Computed values

PBEsol run on CoSe (space group P63/mmc) (remark: doubtful) finished: avg. Fermi velocity vF = 3.247 10⁵ m/s
LAK run on CoFe3 (space group Pm-3m), lattice fixed to that of Fe3Pt (remark: doubtful) finished: avg. Fermi velocity vF = 3.350 10⁵ m/s
LDA run on SnGaAg (space group I4mm), +1% (001) biaxial strain (remark: doubtful) finished: avg. Fermi velocity vF = 10.62 10⁵ m/s
LDA run on AgTe2Se (space group I4/mmm) finished: avg. Fermi velocity vF = 7.917 10⁵ m/s